Simulation summary

crystal & system & method & remark & film energy relative to the polar orthorhombic phase (Pca2_1) film [meV per formula unit] \\
\hline
strontium-doped Hf$_{0.5}$Zr$_{0.5}$O$_{2}$, monoclinic P21/c polymorph, 3.12% cation-site substitution, 1.56% of O sites vacant as compensation & on a (001) polar-phase template at 0% epitaxial strain, in its own energetically favored orientation, one Zr$_{16}$Hf$_{15}$SrO$_{63}$ quasirandom configuration & PBEsol & not checked against measurements & -36.3 \\
tetragonal (P42/nmc) HfO2 with La on 12.5% of the cation sites and compensating vacancies on 3.12% of the O sites & clamped to the polar phase's (001) plane at +2% biaxial strain, in its own lowest orientation, one quasi-random Hf28La4O62 cell & LDA & the same calculation in r2SCAN+rVV10 missed its lab check; the polar phase is strongly distorted; the tetragonal cell is distorted, and is tetragonal only on average & -21.5 \\
polar orthorhombic (Pca21) HfO2 with In on 6.25% of the cation sites and compensating vacancies on 1.56% of the O sites & clamped to the polar phase's (111) plane at +2% biaxial strain, in its own lowest orientation, one quasi-random Hf30In2O63 cell & PBEsol & not checked against measurements & 0.0 \\
Ce-doped polar orthorhombic HfO$_{2}$ (Pca2₁) with Ce on 12.5% of cation sites & on a (111) polar-phase template at 0% epitaxial strain, in its own energetically favored orientation, one Hf$_{28}$Ce$_{4}$O$_{64}$ quasirandom configuration & HSE06 on r2SCAN+rVV10 geometries & not checked against measurements & 0.0 \\
Ti-doped polar orthorhombic ZrO$_{2}$ (Pca2₁) with Ti on 12.5% of cation sites & on a (001) polar-phase template at -2% epitaxial strain, in its own energetically favored orientation, one Zr$_{28}$Ti$_{4}$O$_{64}$ quasirandom configuration & LDA & not checked against measurements & -21.2 \\
polar o-ZrO$_{2}$ with 6.25% of the cations replaced by Nd and 1.56% of the O sites left vacant as compensation & on a (111) polar-phase template at +2% epitaxial strain, in its own energetically favored orientation, one Zr$_{30}$Nd$_{2}$O$_{63}$ quasirandom configuration & PBEsol & not checked against measurements & 0.0 \\
antipolar orthorhombic (Pbca) HfO2 with Gd on 12.5% of the cation sites and compensating vacancies on 3.12% of the O sites & clamped to the polar phase's (001) plane at 0% biaxial strain, in its own lowest orientation, one quasi-random Hf28Gd4O62 cell & r2SCAN & not checked against measurements & -1.4 \\
tetragonal (P42/nmc) ZrO2 with Sc on 12.5% of the cation sites and compensating vacancies on 3.12% of the O sites & clamped to the polar phase's (111) plane at 0% biaxial strain, in its own lowest orientation, one quasi-random Zr28Sc4O62 cell & LDA & the same calculation in r2SCAN+rVV10 missed its lab check; the polar phase is strongly distorted & -26.3 \\
P21/c monoclinic phase of ZrO$_{2}$ with Al dopants on 6.25% of cation sites and Ta co-dopants on 6.25% & on a (001) polar-phase template at -2% epitaxial strain, in its own energetically favored orientation, one Zr$_{28}$Al$_{2}$Ta$_{2}$O$_{64}$ quasirandom configuration & HSE06 on r2SCAN+rVV10 geometries & not checked against measurements & -51.7 \\
antipolar orthorhombic (Pbca) HfO$_{2}$ doped with 6.25 cat.% Y, charge-compensated by oxygen vacancies on 1.56% of the O sites & on a (001) polar-phase template at 0% epitaxial strain, in its own energetically favored orientation, one Hf$_{30}$Y$_{2}$O$_{63}$ quasirandom configuration & HSE06 on r2SCAN+rVV10 geometries & not checked against measurements & -10.2 \\
antipolar orthorhombic (Pbca) ZrO$_{2}$ doped with 12.5 cat.% La, charge-compensated by oxygen vacancies on 3.12% of the O sites & on a (111) polar-phase template at 0% epitaxial strain, in its own energetically favored orientation, one Zr$_{28}$La$_{4}$O$_{62}$ quasirandom configuration & r2SCAN+rVV10 & not checked against measurements; the polar phase is strongly distorted & 0.5 \\
Sn-doped polar orthorhombic ZrO$_{2}$ (Pca2₁) with Sn on 6.25% of cation sites & on a (001) polar-phase template at +2% epitaxial strain, in its own energetically favored orientation, one Zr$_{30}$Sn$_{2}$O$_{64}$ quasirandom configuration & r2SCAN+rVV10 & not checked against measurements & -12.0 \\